Crystal; Space group; System; Functional; Remark; Result
A-type lanthanum(III) oxide; -; substitutional nitrogen impurity at the oxygen site, spin magnetic moments of 2 and 1 μB in charge states +3 and +2, respectively; HSE06 + one-dimensional multiphonon theory; "one charge is never the lowest (negative U); the host also self-traps holes; such values missed their lab check badly, and real capture can be far faster"; "hole capture cross-section σ_p at 300 K via direct multiphonon emission, defect charge q = +2 before capture 5e-18 cm²; hole capture cross-section σ_p at 150 K via direct multiphonon emission, defect charge q = +2 before capture 4.8e-19 cm²; hole capture cross-section σ_p at 450 K via direct multiphonon emission, defect charge q = +2 before capture 1.4e-17 cm²; direct multiphonon hole capture coefficient at 300 K for the defect in charge state +2 3.9e-11 cm³/s; thermal activation energy of σ_p near 300 K, hole capture by the defect in charge state +2 0.07 eV"
ordered Hf0.5Zr0.5O2; Pc; substitutional titanium impurity at the hafnium site, spin magnetic moments of 2 and 1 μB in charge states +2 and +1, respectively; r²SCAN + one-dimensional multiphonon theory with HSE06 coupling; "the same atoms are lower as another defect; one charge would lose its carrier to a band; the host also self-traps holes; from an extrapolated curve; such values missed their lab check badly, and real capture can be far faster"; hole capture cross-section σ_p at 300 K via direct multiphonon emission, defect charge q = +1 before capture 2.2e-22 cm²
4H-silicon carbide; -; substitutional scandium impurity at the silicon site next to a silicon vacancy, Si(k) and Si(k) sites, total magnetization 1 μ_B (q = 0) and 2 μ_B (q = -1); DD-r²SCAN + one-dimensional multiphonon theory with HSE06 coupling; "the same atoms are lower as another defect; the spin is unsure; may be a broken-symmetry spin state; from an extrapolated curve; other routes probably dominate; such values missed their lab check badly, and real capture can be far faster"; hole capture cross-section σ_p at 300 K via direct multiphonon emission, defect charge q = -1 before capture 4.7e-16 cm²
indium(III) phosphide; -; substitutional arsenic impurity at the indium site, spin magnetic moments of 0 and 1 μB in charge states +2 and +1, respectively; DD-r²SCAN + one-dimensional multiphonon theory with HSE06 coupling; "from an extrapolated curve; other routes probably dominate; such values missed their lab check badly, and real capture can be far faster"; direct MPE electron capture cross section at 300 K (initial charge +2) 3.1e-17 cm²
monoclinic hafnium dioxide; P21/c; substitutional tin impurity at the hafnium site next to an interstitial hydrogen atom, net magnetization 1 μB (q = 0), 0 μB (q = -1), metastable geometry for q = 0; HISS + one-dimensional multiphonon theory with HSE06 coupling; "one charge is never the lowest (negative U); it has rearranged away from the named sites; one vibration describes it poorly; the host also self-traps holes; other routes probably dominate; depends on where the coupling is taken; such values missed their lab check badly, and real capture can be far faster"; hole capture cross-section σ_p at 300 K via direct multiphonon emission, defect charge q = -1 before capture 6.9e-18 cm²
tetragonal strontium titanium oxide; I4/mcm; substitutional ruthenium impurity at the titanium site, spin magnetic moments of 2 and 1 μB in charge states 0 and -1, respectively; r²SCAN + one-dimensional multiphonon theory with HSE06 coupling; "depends on the cell's size; may include a distortion of the host itself; such values missed their lab check badly, and real capture can be far faster"; direct MPE electron capture cross section at 300 K (initial charge 0) 8.9e-15 cm²
silicon; -; substitutional carbon atom next to an interstitial sodium atom, spin magnetic moments of 1 and 0 μB in charge states 0 and -1, respectively; DD-r²SCAN + one-dimensional multiphonon theory with HSE06 coupling; "one charge is never the lowest (negative U); the pair isn't bound at some charges; such values missed their lab check badly, and real capture can be far faster"; direct MPE electron capture cross section at 300 K (initial charge 0) 2.3e-15 cm²
monoclinic IGZO; P2/m; indium vacancy next to an interstitial hydrogen atom, cations ordered, In site, first shell of 6 O with mean distance 2.19 Å, m_tot = 1 μB at q = +1 and 0 μB at q = 0; HISS + one-dimensional multiphonon theory with HSE06 coupling; "one charge is never the lowest (negative U); such values missed their lab check badly, and real capture can be far faster"; direct MPE electron capture cross section at 300 K (initial charge +1) 2.4e-14 cm²
cubic yttrium(III) oxide; -; substitutional nickel impurity at the yttrium site, on Y bonded to 6 O at 2.28 Å on average, magnetization 1 μB per cell at charge 0 and 2 μB per cell at charge -1; HISS + one-dimensional multiphonon theory with HSE06 coupling; "the host also self-traps holes; from an extrapolated curve; near or past the s-wave limit, so it only shows fast capture; such values missed their lab check badly, and real capture can be far faster"; hole capture cross-section σ_p at 300 K via direct multiphonon emission, defect charge q = -1 before capture 8e-15 cm²
monoclinic ZrO2; P21/c; interstitial C, net spin 1 μB at charge -3 and 0 μB at charge -4, in a metastable form at charge -4; HISS + one-dimensional multiphonon theory with HSE06 coupling; "one charge is never the lowest (negative U); the same atoms are lower as another defect; the repulsion is overstated; such values missed their lab check badly, and real capture can be far faster"; direct MPE electron capture cross section at 300 K (initial charge -3) 1.6e-19 cm²
β-gallia; C2/m; substitutional fluorine impurity at the oxygen site next to a gallium vacancy, CN(Ga site) = 4 O at 1.84 Å on average, CN(O site) = 3 Ga at 1.91 Å on average, total moment 1 μ_B in the -1 charge state and 0 μ_B in the -2 charge state, using the metastable structure of the -2 charge state; DD-r²SCAN + one-dimensional multiphonon theory with HSE06 coupling; such values missed their lab check badly, and real capture can be far faster; direct MPE electron capture cross section at 300 K (initial charge -1) 8.1e-20 cm²